Calculated properties

## hexagonal La5 Ni1 Pb3 (#193)
r2SCAN results
remark: the magnetic order is undecided
max. atomic moment: 0.06 Bohr magnetons
net magnetization: 0.03 T
ferromagnetic stabilization energy relative to the lowest competing magnetic order: 3 meV per magnetic atom

## Zr3S (Cmcm)
PBEsol results
compression modulus: 129 GPa

## tetragonal Si1 Te4 Zn2 (#82)
HSE06 results
calculated Eg^dir: 1.80 eV

## Mg2Al2Po5 (P-3m1)
r²SCAN+rVV10 results
average volume per atom: 33 Å³/atom

## orthorhombic S2 Sc3 Se1 (010) surface (#71)
r2SCAN results
surface formation energy: 0.5 J/m2

## Ge5Te6 (P-3m1)
r²SCAN+rVV10 results
compression modulus: 37 GPa

## monoclinic Al1 Cr3 Li4 O8 (#10)
r²SCAN+U results
remark: without scattering by spins
κL along a at 300 K (BTE, r2SCAN+U): 14.62 W m⁻¹ K⁻¹
b-axis κL at 300 K from the phonon BTE with r2SCAN+U: 13.83 W m⁻¹ K⁻¹
c-axis lattice thermal conductivity at 300 K from the Boltzmann transport equation with r2SCAN+U: 7.64 W m⁻¹ K⁻¹
largest principal value of the r2SCAN+U BTE lattice thermal conductivity tensor at 300 K: 14.63 W m⁻¹ K⁻¹
r2SCAN+U BTE mean phonon thermal conductivity at 300 K neglecting phonon-isotope scattering: 11.81 W m⁻¹ K⁻¹

## tetragonal Se4 Si1 Zn2 (#82), temperature: 600, bands: hse06, carriers: holes, doping: 19
r²SCAN's bands fitted to HSE06's (with spin-orbit coupling) results
Eg used (HSE06+SOC): 2.69 eV